Computed values

Within r²SCAN, an In atom (bonded to 6 O at 2.11 to 2.27 Å) in a-In-Ga-O (cation ratio In:Ga = 3:1) (no defects, quench #2) (remark: such values missed their lab check, which had only other elements; a learned potential made the glass) is found to have a QCC C_Q for In-115 of 214 MHz and an asymmetry parameter of the nuclear quadrupole interaction of 0.39.

Within HSE06 on r2SCAN geometries, an In atom (bonded to 6 O; 4.00 Å from the defect) at an O vacancy holding one H (charge -1; as H on metal; the missing O was bonded to 1 In, 1 Ga and 2 Zn; nearest metals Zn at 1.7 Å, Ga at 2.0 Å, Zn at 2.3 Å, In at 2.5 Å and Zn at 3.2 Å) in reduced-density amorphous InGaZnO4 (ρ = 4.75 g cm⁻³) (remark: such values missed their lab check, which had only other elements; a learned potential made the glass; it may ionize in a larger cell; metals trap two of the electrons, and in HSE06 such forms are almost never as stable as charge +1) is found to have a QCC C_Q for In-115 of -215 MHz.

Within LAK on r2SCAN geometries, an In atom (with a share of the trapped electrons; neighbours O at 2.21, 2.21, 2.22, 2.22 and 2.27 Å; nearest metal In at 2.84 Å; 2.5 Å from the defect) at an O vacancy holding one H (charge -1; as H on metal; the missing O was bonded to 3 In and 1 Zn; nearest metals In at 1.9 Å, Zn at 2.3 Å, In at 2.3 Å, In at 2.5 Å and In at 3.7 Å) in amorphous In-Ga-Zn oxide (In:Ga:Zn = 5:1:3) (remark: such values missed their lab check, which had only other elements; a learned potential made the glass; it may ionize in a larger cell; metals trap two of the electrons, and in HSE06 such forms are almost never as stable as charge +1) is found to have a QCC C_Q for In-115 of 82 MHz and an asymmetry parameter of the nuclear quadrupole interaction of 0.84.

An In atom (bonded to 5 O; 3.50 Å from the defect) at an O vacancy (charge +2; the missing O was bonded to 2 In, 1 Ga and 1 Zn; nearest metals In at 2.1 Å, Zn at 2.4 Å, Ga at 2.4 Å, In at 2.7 Å and In at 3.5 Å) in In-Ga-Zn oxide (amorphous, 2:1:1 metal atomic ratio) was studied in LAK on r2SCAN geometries (remark: such values missed their lab check, which had only other elements; a learned potential made the glass; the structure isn't a minimum in HSE06), where its QCC C_Q for In-115 equals -312 MHz.

Within r2SCAN with semicore states, an In atom (bonded to 6 O at 2.10 to 2.28 Å) in amorphous In-Ga-Zn oxide (In:Ga:Zn = 1:1:2) (defect-free, quenched sample 3) (remark: such values missed their lab check, which had only other elements; a learned potential made the glass) is found to have a QCC C_Q for In-115 of 134 MHz.

An In atom (bonded to 5 O; 2.96 Å from the defect) at interstitial H (charge -1; as H on metal; nearest metals In at 1.9 Å, In at 2.1 Å, In at 3.0 Å, Zn at 3.3 Å and Ga at 3.6 Å) in In-Ga-Zn oxide (amorphous, 4:2:3 metal atomic ratio) was studied in HSE06 on r2SCAN geometries (remark: such values missed their lab check, which had only other elements; a learned potential made the glass; usually not the lowest form at this charge), where its QCC C_Q for In-115 equals 216 MHz.

Within HSE06 on r2SCAN geometries, an In atom (with a share of the trapped electrons; neighbours O at 2.09, 2.18, 2.19 and 2.43 Å; nearest metal Zn at 2.64 Å; 1.78 Å from the defect) at an O vacancy holding one H (charge -1; as H on metal; the missing O was bonded to 2 In, 1 Ga and 1 Zn; nearest metals Zn at 1.8 Å, In at 1.8 Å, Zn at 2.5 Å, In at 2.7 Å and In at 3.5 Å) in In-Ga-Zn oxide (amorphous, 4:1:1 metal atomic ratio) (remark: such values missed their lab check, which had only other elements; a learned potential made the glass; it may ionize in a larger cell; metals trap two of the electrons, and in HSE06 such forms are almost never as stable as charge +1) is found to have a QCC C_Q for In-115 of -274 MHz and an asymmetry parameter of the nuclear quadrupole interaction of 0.72.

Within HSE06 on r2SCAN geometries, an In atom (bonded to 5 O; 3.49 Å from the defect) at interstitial H (charge +1; as a hydroxyl; nearest metals Ga at 2.4 Å, Ga at 2.7 Å, In at 2.8 Å, Ga at 3.1 Å and Ga at 3.4 Å) in amorphous In-Ga-Zn oxide (In:Ga:Zn = 3:2:1) (remark: such values missed their lab check, which had only other elements; a learned potential made the glass) is found to have a QCC C_Q for In-115 of 245 MHz.

An In atom (bonded to 5 O at 2.04 to 2.28 Å) in a-In-Zn-O (cation ratio In:Zn = 1:1) (no defects, quench #3) was studied in r²SCAN (remark: such values missed their lab check, which had only other elements; a learned potential made the glass), where its QCC C_Q for In-115 equals -383 MHz and its asymmetry parameter of the nuclear quadrupole interaction equals 0.66.

Within HSE06 on r2SCAN geometries, an In atom (bonded to 6 O; 3.63 Å from the defect) at an O vacancy holding one H (charge -1; as H on metal; the missing O was bonded to 3 Ga; nearest metals Ga at 1.4 Å, Zn at 2.0 Å, Ga at 2.3 Å, Zn at 3.0 Å and Ga at 3.2 Å) in amorphous In-Ga-Zn oxide (In:Ga:Zn = 1:2:1) (remark: such values missed their lab check, which had only other elements; a learned potential made the glass; metals trap two of the electrons, and in HSE06 such forms are almost never as stable as charge +1; the sign means little, as η is near 1) is found to have a QCC C_Q for In-115 of 205 MHz.

Within r²SCAN, an In atom (bonded to 6 O; 3.69 Å from the defect) at an O vacancy holding one H (charge -1; as H on metal; the missing O was bonded to 4 In; nearest metals In at 1.7 Å, In at 1.9 Å, In at 2.2 Å, In at 3.1 Å and In at 3.7 Å) in In-Ga-Zn oxide (amorphous, 10:1:1 metal atomic ratio) (remark: such values missed their lab check, which had only other elements; a learned potential made the glass; it may ionize in a larger cell; metals trap two of the electrons, and in HSE06 such forms are almost never as stable as charge +1) is found to have a QCC C_Q for In-115 of 78 MHz and an asymmetry parameter of the nuclear quadrupole interaction of 0.49.

Within LAK on r2SCAN geometries, an In atom (bonded to 6 O; 2.86 Å from the defect) at interstitial H (charge -1; as a hydroxyl; nearest metals Ga at 2.4 Å, In at 2.6 Å, In at 2.6 Å, In at 2.6 Å and In at 2.9 Å) in In-Ga-Zn oxide (amorphous, 2:2:1 metal atomic ratio) (remark: such values missed their lab check, which had only other elements; a learned potential made the glass; it may ionize in a larger cell; metals trap two of the electrons, and in HSE06 such forms are almost never as stable as charge +1; the sign means little, as η is near 1) is found to have a QCC C_Q for In-115 of -127 MHz.

Within r²SCAN, an In atom (with a share of the trapped electrons; neighbours O at 2.11, 2.13, 2.16 and 2.65 Å; nearest metal In at 2.78 Å; 4.52 Å from the defect) at interstitial H (charge -1; as a hydroxyl; nearest metals Zn at 2.4 Å, In at 2.6 Å, In at 2.8 Å, In at 2.9 Å and In at 3.1 Å) in amorphous In-Ga-Zn oxide (In:Ga:Zn = 5:1:6) (remark: such values missed their lab check, which had only other elements; a learned potential made the glass; metals trap two of the electrons, and in HSE06 such forms are almost never as stable as charge +1; includes a lasting rearrangement of the glass) is found to have a QCC C_Q for In-115 of 251 MHz and an asymmetry parameter of the nuclear quadrupole interaction of 0.70.

An In atom (bonded to 6 O; 3.76 Å from the defect) at an O vacancy holding one H (charge +1; as H on metal; the missing O was bonded to 1 In and 2 Zn; nearest metals In at 1.8 Å, Zn at 2.1 Å, Zn at 2.7 Å, In at 3.6 Å and In at 3.6 Å) in amorphous In-Zn oxide (In:Zn = 5:1) was studied in LAK on r2SCAN geometries (remark: such values missed their lab check, which had only other elements; a learned potential made the glass), where its QCC C_Q for In-115 equals -288 MHz.

An In atom (bonded to 6 O; 3.80 Å from the defect) at an O vacancy (charge +2; the missing O was bonded to 1 In and 2 Ga; nearest metals Ga at 1.7 Å, Ga at 1.9 Å, In at 2.2 Å, In at 3.2 Å and Ga at 3.5 Å) in a-In-Ga-O (cation ratio In:Ga = 1:2) was studied in r²SCAN (remark: such values missed their lab check, which had only other elements; a learned potential made the glass; the sign means little, as η is near 1), where its QCC C_Q for In-115 equals -172 MHz and its asymmetry parameter of the nuclear quadrupole interaction equals 0.99.

An In atom (bonded to 5 O; to 6 O without the defect; 2.66 Å from the defect) at an O vacancy (charge +2; the missing O was bonded to 4 In; nearest metals In at 2.4 Å, In at 2.4 Å, In at 2.5 Å, In at 2.7 Å and Zn at 3.0 Å) in a-In-Zn-O (cation ratio In:Zn = 1:2) was studied in r²SCAN (remark: such values missed their lab check, which had only other elements; a learned potential made the glass; the structure isn't a minimum in HSE06), where its QCC C_Q for In-115 equals 253 MHz and its asymmetry parameter of the nuclear quadrupole interaction equals 0.50.

Within LAK on r2SCAN geometries, an In atom (bonded to 4 O; to 5 O without the defect; 3.87 Å from the defect) at an O vacancy (charge 0; the missing O was bonded to 1 In and 2 Ga; nearest metals Ga at 1.5 Å, Ga at 1.6 Å, In at 2.3 Å, In at 3.5 Å and Ga at 3.6 Å) in a-In-Ga-O (cation ratio In:Ga = 1:1) (remark: such values missed their lab check, which had only other elements; a learned potential made the glass; includes a lasting rearrangement of the glass) is found to have a QCC C_Q for In-115 of -305 MHz.

Within r2SCAN with semicore states, an In atom (bonded to 6 O at 2.11 to 2.52 Å) in amorphous In-Ga-Zn oxide (In:Ga:Zn = 2:1:3) (defect-free, quenched sample 1) (remark: such values missed their lab check, which had only other elements; a learned potential made the glass; the sign means little, as η is near 1) is found to have a QCC C_Q for In-115 of 197 MHz.

Within r²SCAN, an In atom (bonded to 6 O at 2.08 to 2.26 Å) in amorphous In2O3 (defect-free, quenched sample 4) (remark: such values missed their lab check, which had only other elements; a learned potential made the glass) is found to have a QCC C_Q for In-115 of -107 MHz and an asymmetry parameter of the nuclear quadrupole interaction of 0.71.

Within LAK on r2SCAN geometries, an In atom (bonded to 5 O; 2.83 Å from the defect) at interstitial H (charge -1; as H on metal; nearest metals Zn at 1.8 Å, In at 1.9 Å, In at 2.8 Å, Zn at 3.1 Å and Ga at 3.3 Å) in In-Ga-Zn oxide (amorphous, 3:1:2 metal atomic ratio) (remark: such values missed their lab check, which had only other elements; a learned potential made the glass; usually not the lowest form at this charge) is found to have a QCC C_Q for In-115 of -183 MHz.